Simulation summary

According to DFT (PBEsol), Sn substituting for In in TiAl3-type Pd3In (I4/mmm) (1 in 8) has a substitution energy of -0.3 eV.

At the MS-B86bl level, neutral Alᵢ in AlMg₃Sr₄ (P4/mmm) (32-atom simulation cell, with respect to the elemental phases) (remark: doubtful: it includes the strain energy of another functional's geometry) shows a defect formation energy of 1.1 eV.

At the HSE06 hybrid DFT level, Ge_Al (next to 2 Co, 2 Ni and 4 Pt) in Al₆CoNi₂Pt₃ (C2/m) (1 of 12 replaced) (remark: not the ground state) shows a density of states within about 0.4 eV of the Fermi level of 0.248 states/eV per atom, a spin polarisation near the Fermi level of -0.85 %, a net spin moment of the cell of 3.53 μB and a largest spin moment on one atom of 1.753 μB.

At the r2SCAN meta-GGA level, Au_Bi (5-fold site) in Ag₂BaBi₂ (Cmme) (1 of 12 replaced) (remark: doubtful) shows a density of states within about 0.4 eV of the Fermi level of 0.261 states/eV per atom.

At the DFT (PBEsol) level, the (010) surface of In2MnNiO6 (P21/c) (8.0 Å film) shows an ionization potential of 5.5 eV.

According to HSE06 hybrid DFT, Zn_Al in Al₂Mo₅Ru (P4̄m2) (1 of 8 replaced) has a density of states within about 0.4 eV of the Fermi level of 0.422 states/eV per atom.

According to HSE06 hybrid DFT, Sb_Sn in Ge₄Si₅Sn (C2) (16.7% Sb doping) has a calculated gap between filled and empty levels of 0.000 eV.

At the DFT (PBEsol) level, Ge_Sn in AlAu₂BaSn (Cmme) (1 of 6 replaced) shows a density of states within about 0.4 eV of the Fermi level of 0.485 states/eV per atom.

At the EAM (force field) level, the (100) facet of Al₃CoNi₃ (Imm2) (thickness t = 5.3 Å) shows a surface energy of 2.3 J/m².

According to revTPSS, Ge₃Si (I4̄2d) (remark: doubtful: it includes the strain energy of another functional's geometry) has an energy of formation of 0.0 eV per atom.

According to DFT-LDA, the (100) facet of AlIn₂Zr (I4/mmm) (thickness t = 8.2 Å) has a work function of 4.1 eV.

According to DFT-LDA, a sheet of Zr4Se3Te5 (Pm) (1 layer) has a work function of 5.1 eV.

According to HSE06 hybrid DFT, neutral Sc_Pt (5-fold site) in CuPt₃Sc₂Si₄ (P4̄m2) (supercell of 40 atoms) has a density of states within about 0.4 eV of the Fermi level of 0.337 states/eV per atom.

According to r2SCAN+D3(BJ), P_S (site 4 of 7) in Hf₃S₇TeZr (P3m1) (1 of 28 replaced) has a lattice constant a of 3.670 Å, a lattice constant c of 23.92 Å, a mean distance from the doped site to its 3 nearest neighbours of 2.558 Å and a change in volume per atom of -0.626 %.

At the r2SCAN meta-GGA level, neutral v_Zr (site 1 of 3) in C₄NZr₅ (C2/m) (supercell of 30 atoms) shows a mean outward shift of the defect site's first shell of neighbours of 0.148 Å and a largest shift of a host atom of 0.150 Å.

At the r2SCAN+rVV10 level, CsHO (Pnma) shows a volume of 18 Å³ per atom.

At the r2SCAN meta-GGA level, neutral Sᵢ in S₃SnTeV (P3m1) (24-atom simulation cell, with respect to the elemental phases) (remark: doubtful: it includes the strain energy of another functional's geometry) shows a defect formation energy of 1.7 eV.

According to HSE06 hybrid DFT, the (100) surface of SrAgCu (I-4m2) (4.3 Å film) (remark: doubtful) has a density of states within about 0.2 eV of the Fermi level of 0.307 states/eV per atom.

At the r2SCAN meta-GGA level, the (010) facet of CN₂Zr₈ (C2/m) (thickness t = 7.7 Å) shows a density of states within about 0.2 eV of the Fermi level of 0.777 states/eV per atom.

According to DFT (PBEsol), Al₂InN₄Y (C2/m) has a density of 6.009 g/cm³, a mean distance to the nearest neighbour of 2.121 Å, a lattice constant a of 10.46 Å, a lattice constant b of 3.140 Å, a lattice constant c of 5.361 Å and a β of the conventional cell of 99.98 °.

At the HSE06 hybrid DFT level, neutral v_Cu (site 1 of 5) in Cu₁₅Ni (P6̄m2) (supercell of 48 atoms) shows a density of states within about 0.4 eV of the Fermi level of 0.251 states/eV per atom.

According to MACE-MPA-0 (machine-learned potential), Ba₂Ge₃La₂Si (Cm) has a shear modulus (Hill average) of 23.10 GPa, a Young's modulus (Hill average) of 57.02 GPa, a highest zone-centre vibration of the computed cell of 218.3 cm⁻¹, an energy of mixing from BaLaSi2 and BaLaGe2 in the Cmcm structure of 7.620 meV/atom, a Poisson's ratio (Hill average) of 0.234 and a longitudinal speed of sound in a polycrystal of 3.466 km/s.

According to HSE06 hybrid DFT, V substituting for W in W4Mo5 (I4/mmm) (25% V) has a density of states within about 0.4 eV of the Fermi level of 0.385 states/eV per atom.

According to PET-OMat-S (machine-learned potential), AuMnZn₂ (I4̄m2) (remark: without LO-TO splitting) has a top optical phonon of 197 cm⁻¹.

At the PBEsol+DMFT level, the (001) facet of NiPSc (Pnma) (thickness t = 7.0 Å) shows a largest lasting moment of a d shell in the paramagnet of 0.058 μB, a largest instantaneous moment of a d shell of 1.000 μB and a mass enhancement of the quasiparticles of 1.103.

At the DFT-LDA level, Zn substituting for Pt in RhPtSi (F-43m) (1 in 8) shows a density of states within about 0.4 eV of the Fermi level of 0.263 states/eV per atom.

At the DFT (PBEsol) level, a (100)-oriented film of ClEuO₃Ti (~9 Å thick, outermost O replaced by Se) shows a largest spin moment on one atom of 6.220 μB.

At the r2SCAN meta-GGA level, a (100) film of Hf3Si (about 11 Å thick, with Ti for the outermost Hf) shows a work function of 3.8 eV.

According to DFT (PBEsol), Br₂CdCl₂Rb₂ (I4/mmm) has a bulk modulus of 20 GPa.

According to MACE-MPA-0 (machine-learned potential), BaCo₂Si₂ (I4/mmm) has a bulk modulus of 80 GPa.

According to DFT (PBEsol), Pt_Nb in rock-salt CNb (Fm3̄m) (1 of 27 replaced) has a density of states within about 0.4 eV of the Fermi level of 0.391 states/eV per atom.

At the SOGGA level, the (110) facet of C₃Hf₄N (P4/mmm) (thickness t = 6.9 Å) (remark: doubtful: it includes the strain energy of another functional's geometry) shows a surface energy of 2.0 J/m².